Compound & Symmetry & System & Theory & Density of states within about 0.4 eV of the Fermi level [states/eV per atom] \\
\hline
La2Pt3Zn2 & P21/m & neutral La interstitial, 28-atom cell & BEEF-vdW & 0.540 \\